DFT results

| formula | case | theory | remark | result |
|---|---|---|---|---|
| (110) face of IrAl in the CsCl structure carrying 0.75 monolayer of its constituent atoms distributed randomly over lattice sites | mean of 2 realizations, slab cross-section 101 Å² | r2SCAN + Boltzmann transport | this method missed its lab check on pure metals; a wider cell would probably scatter more | diffuseness 1 - p of electron scattering (share of drift momentum lost, 0 if specular) 0.455; added resistivity times thickness per surface of a thick film (averaged over current directions) 19.77 μΩ cm nm; added resistivity times thickness per surface of a thick film (current along [001]) 15.38 μΩ cm nm; added resistivity times thickness per surface of a thick film (current along [1-10]) 24.01 μΩ cm nm |
| S-adsorbed bcc Mo(110), 1 S atom per simulation cell | 112 Å² surface supercell | PBEsol + Boltzmann transport | the same calculation in r2SCAN missed its lab check | diffuseness 1 - p of electron scattering (share of drift momentum lost, 0 if specular) 0.280; added resistivity times thickness per surface of a thick film (averaged over current directions) 2.87 μΩ cm nm; added resistivity times thickness per surface of a thick film (current along [001]) 3.27 μΩ cm nm; added resistivity times thickness per surface of a thick film (current along [1-10]) 2.47 μΩ cm nm; diffuse-scattering cross-section per defect 19.3 Å²; rise in resistivity times thickness over the clean surface's, scaled to one defect per nm² 1.98 μΩ cm nm |
| bcc W(100) under a monolayer of hexagonal BN | 161 Å² surface supercell | LAK + Boltzmann transport | the same calculation in r2SCAN missed its lab check; the bare face reconstructs in this cell | diffuseness 1 - p of electron scattering (share of drift momentum lost, 0 if specular) 0.755; added resistivity times thickness per surface of a thick film 17.32 μΩ cm nm |
| C-covered hcp Ru(0001), 7.9 C atoms nm⁻², random deposition followed by annealing | mean of 2 realizations, slab cross-section 101 Å² | r2SCAN + Boltzmann transport | this method missed its lab check | diffuseness 1 - p of electron scattering (share of drift momentum lost, 0 if specular) 0.810; added resistivity times thickness per surface of a thick film 5.79 μΩ cm nm |
| Ta adatom on fcc Cu(110), one per surface cell | 108 Å² surface supercell | LAK + Boltzmann transport | the same calculation in r2SCAN missed its lab check | diffuseness 1 - p of electron scattering (share of drift momentum lost, 0 if specular) 0.633; added resistivity times thickness per surface of a thick film (averaged over current directions) 8.35 μΩ cm nm; added resistivity times thickness per surface of a thick film (current along [1-10]) 8.15 μΩ cm nm; added resistivity times thickness per surface of a thick film (current along [001]) 8.55 μΩ cm nm; diffuse-scattering cross-section per defect 56.8 Å²; rise in resistivity times thickness over the clean surface's, scaled to one defect per nm² 7.49 μΩ cm nm |
| ideal flat Hf-terminated Hf2Si(110) surface in the CuAl2-type phase, free of adsorbates | terminated with the top layer 0.87 Å above the next ((Si)) layer, (1×1) surface cell | LAK + Boltzmann transport | the same calculation in r2SCAN missed its lab check on pure metals | diffuseness 1 - p of electron scattering (share of drift momentum lost, 0 if specular) 0.270; added resistivity times thickness per surface of a thick film (averaged over current directions) 9.21 μΩ cm nm; added resistivity times thickness per surface of a thick film (current along [001]) 5.61 μΩ cm nm; added resistivity times thickness per surface of a thick film (current along [1-10]) 12.88 μΩ cm nm; diffuseness 1 - p of electron scattering (share of drift momentum lost, 0 if specular) (before relaxation) 0.241; added resistivity times thickness per surface of a thick film (if it were fully diffuse) 34.17 μΩ cm nm |
| Si-terminated MnP-type NiSi(001) under a thin melt-quenched Al2O3 layer | 49 overlayer atoms per nm² in a surface cell of 103 Å², substrate cut with the next (Ni) layer 0.59 Å below its top layer, 2 samples averaged | r2SCAN + Boltzmann transport | this method missed its lab check on pure metals; a learned potential made the layer; the bare face reconstructs in this cell | diffuseness 1 - p of electron scattering (share of drift momentum lost, 0 if specular) 0.718; added resistivity times thickness per surface of a thick film (averaged over current directions) 12.69 μΩ cm nm; added resistivity times thickness per surface of a thick film (current along [010]) 19.00 μΩ cm nm; added resistivity times thickness per surface of a thick film (current along [100]) 6.47 μΩ cm nm |
| CsCl-type NiAl(110) roughened by 0.25 monolayer of its own atoms on random lattice sites | mean of 2 samples, 93 Å² surface cell | r2SCAN + Boltzmann transport | this method missed its lab check on pure metals | diffuseness 1 - p of electron scattering (share of drift momentum lost, 0 if specular) 0.655; added resistivity times thickness per surface of a thick film (averaged over current directions) 9.07 μΩ cm nm; added resistivity times thickness per surface of a thick film (current along [001]) 6.99 μΩ cm nm; added resistivity times thickness per surface of a thick film (current along [1-10]) 11.15 μΩ cm nm |
| face-centered cubic Ir(100) coated with a thin melt-quenched Al2O3 film | layer coverage 51 nm⁻², mean over 2 configurations, surface supercell area 118 Å² | PBEsol + Boltzmann transport | the same calculation in r2SCAN missed its lab check; a learned potential made the layer | diffuseness 1 - p of electron scattering (share of drift momentum lost, 0 if specular) 0.659; added resistivity times thickness per surface of a thick film 4.84 μΩ cm nm |
| Al-terminated C2/m CuAl(001) under a thin melt-quenched TiN layer | layer of 44 atoms per nm², mean of 2 samples, cut with its top layer 0.22 Å above the next (Al) layer, termination variant 1, 146 Å² surface cell, cell with β = 125° | LAK + Boltzmann transport | the same calculation in r2SCAN missed its lab check on pure metals; a learned potential made the layer; the bare face reconstructs in this cell; so thin a layer can crystallize, which makes the result depend on the cell | diffuseness 1 - p of electron scattering (share of drift momentum lost, 0 if specular) 0.808; added resistivity times thickness per surface of a thick film (averaged over current directions) 18.99 μΩ cm nm; added resistivity times thickness per surface of a thick film (current along [010]) 15.03 μΩ cm nm; added resistivity times thickness per surface of a thick film (current along [100]) 22.95 μΩ cm nm |
| ideal flat Si-terminated RuSi(100) surface in the CsCl-type phase, free of adsorbates | primitive 2D unit cell of the surface | PBEsol + Boltzmann transport | the same calculation in r2SCAN missed its lab check on pure metals | diffuseness 1 - p of electron scattering (share of drift momentum lost, 0 if specular) 0.677; added resistivity times thickness per surface of a thick film 21.23 μΩ cm nm; diffuseness 1 - p of electron scattering (share of drift momentum lost, 0 if specular) (before relaxation) 0.816; added resistivity times thickness per surface of a thick film (if it were fully diffuse) 31.36 μΩ cm nm |
| C49 HfSi2(001) with a flat, clean surface | primitive 2D unit cell of the surface | LAK + Boltzmann transport | the same calculation in r2SCAN missed its lab check on pure metals | diffuseness 1 - p of electron scattering (share of drift momentum lost, 0 if specular) 0.333; added resistivity times thickness per surface of a thick film (averaged over current directions) 22.07 μΩ cm nm; added resistivity times thickness per surface of a thick film (current along [100]) 22.60 μΩ cm nm; added resistivity times thickness per surface of a thick film (current along [010]) 21.57 μΩ cm nm; diffuseness 1 - p of electron scattering (share of drift momentum lost, 0 if specular) (before relaxation) 0.319; added resistivity times thickness per surface of a thick film (if it were fully diffuse) 66.33 μΩ cm nm |